Formula, Space group, Case, Theory, Remark, Result
hexagonal Mg, #194, "cleavage along the (01-12) plane, for a stepped cleave in a cell measuring 3.17 by 15.06 Å", PBEsol on rescaled r2SCAN geometries, not checked against measurements, "relaxed work of separation (both faces together, for the lowest structure found in r2SCAN) 1.564 J/m²"
gaseous InMe(NMe2)2, -, name: bis(dimethylamido)(methyl)indium, binary-encounter-Bethe (BEB) theory on Hartree-Fock orbitals with an ωB97M-V threshold, this method missed its lab check, peak total electron-impact ionization cross section 22.8 Å²
Al diffusion along the Σ3(112)[1-10] symmetric tilt GB in bcc Mo, -, -, r²SCAN, this method missed its lab check, segregation energy from its most stable site in bulk Mo (negative if bound) -0.03 eV
reaction Rh(EtCp)(cod)* → Rh(cyclo[C(CHCH3)CHCHCHCH])(cod)* + H* on Rh(111) precovered with 7.6 O per nm², -, "1.57 nm² cell, cod: 1,5-cyclooctadiene", r2SCAN+rVV10//rev-vdW-DF2, "the same calculation in rev-vdW-DF2 missed its lab check on clean surfaces' barriers; includes a transfer of charge that depends on the cell, and is probably overstated; the layer has a lower arrangement that the search missed; the layer rearranges into a higher form than its reference, and a lower one may exist; the search may have missed a lower arrangement of the layer; the slab's lower magnetic state isn't used", activation barrier from the adsorbed reactant 0.41 eV
dissociation of adsorbed CH3NH into adsorbed CH2NH and H on Mo/Si-terminated tetragonal MoSi2(110), -, -, rev-vdW-DF2, -, C-H distance in the transition state (breaking bond) 1.66 Å; magnitude of the transition state's imaginary frequency (rigid slab) 870 cm-1; net Bader charge on the adsorbate in the transition state -0.80 e; zero-point correction to the forward barrier -0.16 eV
Ti diffusion along the coincidence interface of Rh(111) with Ti-terminated TiN(111), -, "periodic interface cell with 16:13 surface cells, 13.9° between the lattices, TiN strain -0.4% × -0.4%", GGA-PBEsol, the same calculation in r2SCAN missed its lab check; an idealized interface, energy of the substitutional Ti above the most stable state of Ti there 0.00 eV
gaseous InBr2I, -, name: dibromoiodoindium, G0W0@ωB97X-D3(BJ)//ωB97X-D3(BJ), not checked against measurements, "binding energy of occupied level 2 (counted from the highest, with levels of like energy grouped) 10.9 eV; binding energy of occupied level 3 (counted from the highest, with levels of like energy grouped) 11.5 eV; binding energy of occupied level 4 (counted from the highest, with levels of like energy grouped) 12.0 eV; binding energy of occupied level 5 (counted from the highest, with levels of like energy grouped) 12.2 eV; binding energy of occupied level 6 (counted from the highest, with levels of like energy grouped) 14.6 eV; binding energy of occupied level 7 (counted from the highest, with levels of like energy grouped) 21.4 eV"
amorphous In-Ga-Zn oxide (In:Ga:Zn = 2:3:1), -, "O atom (neighbours Zn at 1.96 Å (which has 4 O), In at 2.06 Å (5 O), In at 2.10 Å (5 O); 2.63 Å from the defect) at an O vacancy (charge 0; the missing O was bonded to 2 Ga and 1 Zn; nearest metals Ga at 1.5 Å, Zn at 1.8 Å, In at 2.5 Å, Ga at 3.0 Å and Zn at 3.2 Å), 1 eV broadening, energy scale calibrated to ZnO's measured peak", r2SCAN with half a core hole, not checked against measurements; a learned potential made the glass, peak cross-section of the O K-edge absorption (1st of 3 peaks) 1.00 Mb; peak cross-section of the O K-edge absorption (2nd of 3 peaks) 0.83 Mb; peak cross-section of the O K-edge absorption (3rd of 3 peaks) 0.80 Mb
sinoite (Si2N2O), -, "vanadium-on-silicon substitution, total magnetic moment 2 μB for q = -1 and 3 μB for q = -2", DD-r2SCAN, -, mass-weighted displacement ΔQ between the charge states (-1/-2) 2.24 amu^½ Å; largest displacement of an atom between the charge states (-1/-2) 0.35 Å
monoclinic ZrO2, P21/c, "Nb on Zr's site next to a vacancy of O, in its lowest form at each charge", DD-r2SCAN, not checked against measurements, "relaxation volume (charge +1, Fermi level at the valence band top) -6.2 Å³; relaxation volume (charge +1, Fermi level at the conduction band bottom) -5.9 Å³; slope of the formation energy with tensile biaxial strain in the (001) plane (charge +1, Fermi level at the valence band top) 108 meV/%; slope of the formation energy with tensile strain under uniaxial stress along [100] (charge +1, Fermi level at the valence band top) 60 meV/%"
O vacancy near the interface of SiO2 on Si0.75Ge0.25(001) strained to Si, -, "5.7 Å into the amorphous SiO2 from interface 1, total charge 0, reaction: Si-Si + a free H atom → Si• + H-Si, or a bridge of H", RPBE, one path at one site in one model; not checked against measurements, energy of the transition state relative to the neutral site alone and a free H atom 0.15 eV; energy of the final state relative to the neutral site alone and a free H atom -0.98 eV
α-cristobalite SiO2(101) with 4.9 single silanols per nm², -, "band of the torsion of OH bonded to Si (one mode per cell) at the reacting site after the step Zn-O-H* + Hf(NMe2)4 → Zn-O-Hf(NMe2)3* + HNMe2 (earlier: ZnMe2 binds at O-H and loses Me as CH4, then H2O replaces the grafted group's Me with OH, releasing CH4), 1.6 nm² cell", GGA-PBEsol, such values missed their lab check in r2SCAN+rVV10; the product may have lower forms, harmonic wavenumber 975 cm-1
the gas-phase ligand exchange VOCl3 + SiH3N(CH3)2 → VO(N(CH3)2)Cl2 + SiH3Cl, -, -, ωB97M-V//ωB97X-D3(BJ), not checked against measurements, "activation enthalpy at 298 K (from separated reactants, singlet path) 17.5 kJ/mol"
hexagonal Ti, #194, Ca_Ti at the unstable stacking fault along the 1/3[-12-10] slip path on (10-10), RPBE on r2SCAN geometries, not checked against measurements, "segregation energy (on the site nearest the fault plane, negative if bound) -0.406 eV"
zinc-blende GaAs, F-43m, "interstitial W, charge +3, spin 3/2, about Td symmetry, nucleus: As with 4 Ga at 2.44 to 2.45 Å, 8.52 Å from the atom with the most spin, mean of 12 alike", HSE, the isotropic part lacks core polarization; in a test radical the isotropic part was over 25% off the all-electron value, principal ⁷⁵As hyperfine value (smallest in size) 0.73 MHz; principal ⁷⁵As hyperfine value (middle in size) 0.73 MHz; principal ⁷⁵As hyperfine value (largest in size) 1.38 MHz
transition state for the gas-phase ligand-exchange reaction AlHF2 + SiH4 → AlH2F + SiH3F, -, on the S = 0 spin surface, ωB97X-D3(BJ), -, Si-F distance (forming bond) 1.87 Å; Si-F Mayer bond order (forming bond) 0.52